| Compound | Space group | Case | Functional | Remark | Result |
|---|---|---|---|---|---|
| the gas-phase dissociative ionization e⁻ + SiF3(OSiH3) → SiF2(OSiH3)⁺ + F + 2 e⁻ | - | - | CCSD(T)//ωB97X-D3(BJ) | not checked against measurements | reaction threshold energy from thermochemistry at 0 K 14.95 eV |
| beta-trisilicon tetranitride | - | (P$_{\mathrm{Si}}$ + O$_{\mathrm{i}}$) complex, in its lowest form at each charge | r2SCAN | not checked against measurements | relaxation volume in charge state 0 2.2 Å³ |
| a-SiO$_2$ terminated by OH at an areal density of 4.1 nm⁻² | - | band of the symmetric C-H stretch of CH3 bonded to Si (2 modes per cell) at the reacting site after the step O-H* + O-SiMe2(NMe2)* → (O)2SiMe2* + HNMe2 (earlier: SiMe2(NMe2)2 binds at O-H and loses NMe2 as HNMe2), 1.5 nm² cell | rev-vdW-DF2 | not checked against measurements; one small patch, and a learned potential made the glass; the product may have lower forms | IR band intensity per simulation cell (electric field along the surface normal) 0.5 km/mol |
| InGaZnO$_4$ (amorphous) | - | In atom (bonded to 5 O; 3.50 Å from the defect) at interstitial H (charge -1; as H on metal; nearest metals Ga at 1.5 Å, Zn at 2.3 Å, Ga at 2.5 Å, Ga at 2.9 Å and Zn at 3.0 Å) | LAK on r2SCAN geometries | such values missed their lab check, which had only other elements; a learned potential made the glass; the structure isn't a minimum in HSE06; usually not the lowest form at this charge | C_Q (e²qQ/h) of ¹¹⁵In 204 MHz |
| gold dialuminide (AuAl$_2$) | No. 225 | Cl bound to the Au vacancy, Cl next to 8 Al | r2SCAN | - | shortest Cl-Al interatomic distance 2.65 Å; off-centre distance of chlorine from the closest ideal gold site (vacated) 0.30 Å |
| amorphous InGaZnO_x (In/Ga/Zn molar ratio 2/1/1) | - | O atom (bonded to 2 In, 1 Ga and 1 Zn; 2.49 Å from the defect) at interstitial H (charge -1; as a hydroxyl; nearest metals Ga at 2.4 Å, Zn at 2.6 Å, Ga at 2.6 Å, Ga at 2.6 Å and In at 2.9 Å) | HSE06 on r2SCAN geometries | such values missed their lab check; a learned potential made the glass; the structure isn't a minimum in HSE06; metals trap two of the electrons, and in HSE06 such forms are almost never as stable as charge +1; includes a lasting rearrangement of the glass | ¹⁷O quadrupolar coupling constant C_Q -3.06 MHz |
| otherwise hydrogen-terminated Si(110) surface | - | band of the Si-H stretch of SiH bonded to Ge and two Si (one mode per cell) at the reacting site before the step Si2H6(g) → Si2H5* + H* (at two bonded surface atoms (bare Ge and bare Ge)), 1.3 nm² cell | PBEsol | - | mean length of the bonds involved in the stretch 1.513 Å |
| O-precovered Ru(0001) (0.25 ML, hcp sites, 2×2) | - | C atom (in C5O5W; bonded to O and W; one of 3 alike) of reacted W(CO)6 (split into C5O5W (on Ru) and CO (on Ru)), coverage 0.99 per nm² | r2SCAN+rVV10 | other products may be lower | r(C-O) 1.14 Å; r(C-W) 2.07 Å; Δz above the uppermost heavy atom of the adsorbate-free surface 2.4 Å |